Compound  Case  Method  Result
gaseous AuMe(NH3)  name: ammine(methyl)gold  ωB97X-D3(BJ)  d(Au–C) 2.027 angstrom; d(Au–N) 2.169 angstrom; θ_C-Au-N 180 deg
gaseous AuMe⁻  doublet, anion of: methylgold  ωB97X-D3(BJ)  d(Au–C) 2.113 angstrom
gaseous AuMe(PF3)⁻  doublet, anion of: methyl(trifluorophosphine)gold  ωB97X-D3(BJ)  d(Au–C) 2.087 angstrom; d(Au–P) 2.321 angstrom; θ_C-Au-P 180 deg
gaseous Au(CNMe)  name: (methyl isocyanide)gold  ωB97X-D3(BJ)  central atom–ligand distance d(Au–C) 2.054 angstrom
gaseous AuMe(SMe2)  -  PBE0-D3(BJ)  distance from the central Au to the ligand C atom 2.032 angstrom; distance from the central Au to the ligand S atom 2.339 angstrom; q(Au) of the central atom, IAO 0.19 e; net Bader charge on the Au center 0.01 e